Calculated properties

SnZnNa$_{2}$Cl$_{6}$ (R3), on the lattice of Na2CdSnCl6 by PBEsol → mean nearest-neighbour (NN) spacing 2.584 Å, mean distance between the zinc site and the 6 closest atoms 2.503 Å
Pd$_{8}$Mo (I4/mmm), +1.5% biaxial strain in the (001) plane, other dimensions held by r2SCAN → mean nearest-neighbour (NN) spacing 2.728 Å, shortest Mo nearest-neighbour distance 2.739 Å, d$_{max}$ from Mo to its first coordination shell 2.748 Å
GaPtNiRu (F$\bar{4}$3m), on the lattice of RuNiPtAl by PBEsol → mean nearest-neighbour (NN) spacing 2.587 Å, mean distance between the gallium site and the 8 closest atoms 2.587 Å
RhCoRu$_{6}$Sc$_{8}$ (Cmmm), +4.5% uniaxial strain along [010], other dimensions held by r2SCAN → mean nearest-neighbour (NN) spacing 2.796 Å, shortest Ru nearest-neighbour distance 2.790 Å, d$_{max}$ from Ru to its first coordination shell 2.813 Å
WC-type niobium nitride, +4.5% shear strain between [0001] and [11-20] by r2SCAN → mean nearest-neighbour (NN) spacing 2.189 Å, shortest N nearest-neighbour distance 2.189 Å, d$_{max}$ from N to its first coordination shell 2.275 Å
Rh$_{3}$RbO$_{6}$ (C2/m), on the lattice of RbCo3O6 by PBEsol → mean nearest-neighbour (NN) spacing 2.035 Å, mean distance between the rhodium site and the 6 closest atoms 1.985 Å
Ba2ReNiO6 (Fm-3m), on the lattice of Ba2UNiO6 by PBEsol → mean nearest-neighbour (NN) spacing 2.150 Å, mean distance between the rhenium site and the 6 closest atoms 1.923 Å
Pt$_{3}$PdZr$_{6}$Ta$_{6}$ (R3), on the lattice of Ta6Nb6PdPt3 by r2SCAN → mean nearest-neighbour (NN) spacing 2.655 Å, mean distance between the zirconium site and the 14 closest atoms 3.008 Å